First-principles data

At the DFT (PBEsol) level, a Sn-for-Al substitution in AlZn<sub>2</sub>Pt (space group P6<sub>3</sub>/mmc) (on 1 of 8 sublattice sites) shows a substitutional energy of 1.15 eV.

According to LAK, SrSbO<sub>3</sub> (space group C2/m) has a conduction-band effective mass of 0.36 m0.

According to DFT (r2SCAN), Sr<sub>2</sub>NaKCl<sub>6</sub> (space group R3) has a lattice constant a of 7.424 Å and a lattice parameter c of 19.59 Å.

According to DFT (PBEsol), the (110) surface of IrTi<sub>3</sub> (space group Fm-3m) (slab thickness = 11.0 Å) has a calculated E<sub>gap</sub> of 0.00 eV. Experimentally, bulk IrTi3 (A15, Pm-3n) has a band gap of 0 eV (a metal, no gap).

According to DFT (r2SCAN), the (010) surface of ScY<sub>2</sub>N<sub>3</sub> (space group Immm) (slab thickness = 7.1 Å) has a calculated minimum direct band gap of 0.653 eV.

According to hybrid DFT (HSE06), the (010) surface of Ag<sub>2</sub>SrGeS<sub>4</sub> (space group Pmn2<sub>1</sub>) (slab thickness = 13.0 Å) has a CBM depth below vacuum of 3.60 eV.

At the vdW-DF-cx level, a Pb-for-Ga substitution in Al<sub>3</sub>GaSb<sub>4</sub> (space group Pm) (on 1 of 4 sublattice sites) (remark: doubtful: it includes the strain energy of another functional's geometry) shows a substitutional energy of 1.16 eV.

At the rMS-RPBEl level, the neutral N interstitial in YCaTeSe (space group R3m) (28-site supercell) shows an average DOS within approximately ±0.4 eV of the Fermi level of 0.294 states/eV per atom.

At the MS0 level, Ag2AlInSe4 (space group C2) shows a calculated E<sub>gap</sub> of 0.99 eV.

According to PET-MAD-S 1.6 (machine-learned potential), a neutral Te-on-Se antisite defect in Zn<sub>4</sub>SeTe<sub>3</sub> (space group P-43m) (32-atom supercell, elemental reference states) has a formation energy of 0.45 eV.

According to PET-OMat-S (machine-learned potential), Ag<sub>2</sub>Au<sub>6</sub>Ge (space group Cmmm) (remark: without LO-TO splitting) has a highest phonon wavenumber at q = 0 (without LO–TO splitting) of 149 1/cm.

According to r2SCAN+rVV10, a neutral O vacancy (site 1 of 4) in TeSO4 (space group Cc) (24-atom cell, from the pure elements) (remark: doubtful: it includes the strain energy of another functional's geometry) has a formation energy of 2.98 eV.

According to DFT (PBEsol), Cu<sub>7</sub>Ag<sub>2</sub> (space group C2/m) has a compression modulus of 151 GPa.

According to SCAN0, a Bi-for-Se substitution (site 2 of 2) in ZnCdSeTe (space group I2<sub>1</sub>2<sub>1</sub>2<sub>1</sub>) (on 1 of 8 sublattice sites) has a calculated width of the largest electronic gap close to E<sub>F</sub> of 0.733 eV and a calculated ε(lowest unoccupied) − ε(highest occupied) of 0.000 eV.

At the HISS level, Ni<sub>2</sub>Cu<sub>3</sub>FePd (space group P1) shows an average DOS within approximately ±0.4 eV of the Fermi level of 0.247 states/eV per atom, a spin polarisation near the Fermi level of -16.64 % and a highest spin moment of any atom of 3.463 μ_B.

At the DFT (r2SCAN) level, an O-for-N substitution in PdBaN (space group P4<sub>2</sub>/mmc) (on 1 of 8 sublattice sites) shows a substitutional energy of -2.98 eV.

According to PBEsol+DMFT, Al substituting for Si (5-fold site) in CaZrFe4Si4 (space group P4/mmm) (1 in 16) has a largest persistent d-electron local moment in the paramagnet of 0.699 μ_B and a largest instantaneous d-electron local moment of 1.812 μ_B.

According to DFT (PBEsol), a Hg-for-Ga substitution (site 1 of 2) in Ga<sub>4</sub>SrO<sub>7</sub> (space group C2/c) (on 1 of 8 sublattice sites) has a substitutional energy of 5.52 eV.

At the DFT (r2SCAN) level, a (110) film of PtLa (approx. thickness 13 Å, Gd instead of the outermost La) shows a net spin moment of 1.22 μ_B/atom.

According to DFT (r2SCAN), a neutral Pt-on-Sc antisite defect in Ga<sub>5</sub>PtSc<sub>3</sub> (space group P-62m) (27-site supercell) has an average outward displacement of the defect's nearest neighbors of -0.018 Å and a maximum change in position of a host atom of 0.215 Å.

According to SOGGA11, InSc<sub>3</sub>Ga<sub>2</sub>N<sub>6</sub> (space group P1) (remark: doubtful: it includes the strain energy of another functional's geometry) has a formation energy referenced to the Imm2 phases of GaIn<sub>2</sub>N<sub>3</sub> and GaSc<sub>2</sub>N<sub>3</sub> of -4.360 meV per atom.

At the hybrid DFT (HSE06) level, ZnMgTe<sub>2</sub> (space group I-42d) shows a cell volume per atom of 31.3 Å^3/atom.

According to DFT (r2SCAN), a neutral Te-on-Cd antisite (site 1 of 5) in Cd5Zn2Te7 (space group R3m) (42-atom cell, from the pure elements) has a formation energy of 2.56 eV.

At the OFR2 level, La2Ni2Zn (space group C2/m) shows a cell volume per atom of 19.7 Å^3/atom.

According to vdW-DF2, a neutral Ti monovacancy in Al<sub>3</sub>Co<sub>2</sub>Ti<sub>3</sub> (space group P-62m) (24-site supercell) has an average DOS within approximately ±0.4 eV of the Fermi level of 0.739 states/eV per atom.

At the HISS level, the (010) surface of Sr<sub>2</sub>GeO<sub>4</sub> (space group Fddd) (slab thickness = 13.0 Å) (remark: doubtful: it includes the strain energy of another functional's geometry) shows an E<sub>surf</sub> of 1.02 J m⁻².

According to MACE-MPA-0 (machine-learned potential), a neutral Nb vacancy defect in K3TiNb2O9 (space group P-3m1, no. 164) (30-atom host supercell, chemical potentials taken from the elemental phases) has a formation energy of 14.90 eV.

According to r2SCAN+D3(BJ)-ATM, the (101) surface of Ga<sub>4</sub>V<sub>2</sub>Sc (space group I4/mmm) (slab thickness = 12.0 Å) has an average DOS within approximately ±0.2 eV of the Fermi level of 0.696 states/eV per atom.

According to DFT (r2SCAN), a neutral B interstitial in Zr6CoAs2 (space group P31m) (27-atom cell) has an average DOS within approximately ±0.4 eV of the Fermi level of 0.662 states/eV per atom.

At the TPSS level, neutral interstitial In in AlIn<sub>5</sub>As<sub>5</sub>Sb (space group P3m1) (36-atom supercell, elemental reference states) (remark: doubtful: it includes the strain energy of another functional's geometry) shows a formation energy of 2.15 eV.

At the DFT (r2SCAN) level, Ta4Cr7Mo (space group C2221) (middle pair) shows an average DOS within approximately ±0.4 eV of the Fermi level of 0.955 states/eV per atom and a pair binding energy (negative = bound) of -0.052 eV.

According to HISS, PdTi<sub>2</sub>ZrO (space group I4/mcm) has an average DOS within approximately ±0.4 eV of the Fermi level of 0.532 states/eV per atom.